{"formula": "CaAu₂Cd", "case": "thin (110)-oriented layer, thickness ≈ 7 Å", "xc": "optB86b-vdW", "WF [eV]": 3.74}
{"formula": "HfSeTe", "case": "neutral Se vacancy in a sheet, 36-atom cell", "xc": "RPBE", "remark": "doubtful", "WF [eV]": 4.35}
{"formula": "trigonal NiAl₂(101̄0)", "sg": "#164", "case": "12.0 Å thick", "xc": "LDA", "WF [eV]": 4.01}
{"formula": "hexagonal LuThAl₆(112̄0)", "sg": "#187", "case": "6.3 Å thick", "xc": "PBEsol", "WF [eV]": 3.87}
{"formula": "orthorhombic YZrPt₂(010)", "sg": "#38", "case": "3.5 Å thick", "xc": "PBEsol", "WF [eV]": 2.93}
{"formula": "rhombohedral SnSb₂Se₂Te₂", "sg": "#160", "case": "2D sheet, 2-layer", "xc": "LDA", "remark": "doubtful", "WF [eV]": 4.36}
{"formula": "orthorhombic AuCuSn₂(010)", "sg": "#44", "case": "5.3 Å thick", "xc": "PBE", "WF [eV]": 4.34}
{"formula": "silver (Ag)", "case": "thin (101̄0)-oriented layer, ~7 Å thick, outermost Ag replaced by In", "xc": "PBEsol", "WF [eV]": 4.42}
{"formula": "Nb2WCN2", "sg": "Amm2", "case": "(010) surface, 17.7 Å film", "xc": "PBEsol", "WF [eV]": 3.49}
{"formula": "FeCoNi", "sg": "Imm2", "case": "(010) surface, 5.2 Å film", "xc": "LDA", "WF [eV]": 5.10}
{"formula": "trigonal Zr₂VN₃(101̄0)", "sg": "#164", "case": "10.9 Å thick", "xc": "PBE", "remark": "doubtful", "WF [eV]": 2.86}
{"formula": "orthorhombic zirconium diarsenide (ZrAs₂)", "sg": "#62", "case": "(010) surface, 5.5 Å thick", "xc": "PBEsol", "WF [eV]": 4.34}
{"formula": "TiCrC2", "sg": "R-3m", "case": "(11-20) surface, 5.9 Å film", "xc": "PBEsol", "remark": "doubtful", "WF [eV]": 4.35}
{"formula": "C54 titanium disilicide(001)", "sg": "#70", "case": "4.3 Å thick", "xc": "RPBE", "WF [eV]": 3.80, "measured": "TiSi2 (Fddd): work function = 3.95 eV"}
{"formula": "Cu2Al3", "case": "(0001) film, about 10 Å thick, with Sn for the outermost Al", "xc": "PBEsol", "WF [eV]": 4.25}
{"formula": "ThB12", "sg": "Fm-3m", "case": "(001) surface, 11.3 Å film", "xc": "rVV10", "WF [eV]": 5.09}
{"formula": "tetragonal Th₂Al(101)", "sg": "#140", "case": "13.5 Å thick", "xc": "LDA", "WF [eV]": 3.45}
{"formula": "gamma-LiFeO2", "sg": "I41/amd", "case": "(001) surface, 6.3 Å film", "xc": "PBE", "remark": "not the ground state", "WF [eV]": 4.63}
{"formula": "TiAl₂", "case": "thin (001)-oriented layer, ~12 Å thick, outermost Al replaced by Ga", "xc": "PBE", "WF [eV]": 4.09}
{"formula": "Nb2W2Mo", "sg": "C2/m", "case": "(100) surface, 6.5 Å film", "xc": "PBEsol", "WF [eV]": 3.12}
{"formula": "MoOs", "sg": "P-6m2", "case": "(11-20) surface, 5.5 Å film", "xc": "PBE", "WF [eV]": 4.03}
{"formula": "titanium monoxide (TiO)", "case": "thin (101̄1)-oriented layer, thickness ≈ 7 Å", "xc": "r2SCAN", "WF [eV]": 3.47}
{"formula": "HfTiAg", "sg": "I4mm", "case": "(100) surface, 7.7 Å film", "xc": "PBEsol", "WF [eV]": 3.59}
{"formula": "palladium selenite (PdSeO₃)", "case": "neutral V_Se defect in a sheet, periodic cell with 20 atoms", "xc": "LDA", "remark": "doubtful", "WF [eV]": 5.93}